Simulation summary

Q: What does RPBE give for a substitutional hafnium impurity (Hf_Fe) in bcc Fe?
A: The local moment on the solute is -0.4 μB and the change in the total moment from the defect is -3.6 μB.